1. amorphous SiO2 with 4.1 OH per nm², reaction O-[C4H12NSi]* + HfCpCl3 → O-Hf(C5H5)Cl2* + [C4H12NSi]Cl (HfCpCl3 = trichloro(cyclopentadienyl)hafnium) at a full inhibitor layer of bis(dimethylamino)dimethylsilane (bound by SiMe2(NMe2)2 + H* → SiC4H12N* + C2H7N; 2.1 per nm²), 1.45 nm² cell, gas at 10 Pa: transition-state theory on ωB97M-V//r2SCAN+rVV10 (remark: not checked against measurements; one patch of a glass that a learned potential made; the slab has a lower form; with estimated vibrations) log10 of the net turnover frequency in s⁻¹ at 150 °C, neglecting competing reactions -17.5, log10 of the net turnover frequency in s⁻¹ at 250 °C, neglecting competing reactions -14.7, log10 of the net turnover frequency in s⁻¹ at 350 °C, neglecting competing reactions -12.7